Calculated properties

According to optB88-vdW, SrNbNi₂Ga₂ (space group Imm2, orthorhombic) (at 0.5 GPa) has a near-Fermi-level density of states (DOS, window half-width ≈ 0.2 eV) of 0.686 states/eV per atom.